Computed values

At the r²SCAN on HSE06 geometries level, a Re_{Ga} center in gallium nitride (GaN) (charge +2, spin 1, about C3v symmetry, nucleus: Ga with 4 N at 1.93 to 2.03 Å, 3.27 Å from the atom with the most spin, mean of 3 alike) (remark: the isotropic part lacks core polarization; in a test radical the isotropic part was over 25% off the all-electron value) shows a ⁶⁹Ga isotropic hyperfine coupling of 35.1 MHz and an anisotropic part (A∥ − a_iso)/2 of the ⁶⁹Ga hyperfine interaction of 3.28 MHz.

According to r2SCAN, a Na_{i} center in titanium silicon carbide (Ti3SiC2) in P63/mmc, #194 (remark: not checked against measurements; it pushes an atom of Si off its site) has a dissolution energy of Na, referenced to bulk Na of 3.69 eV.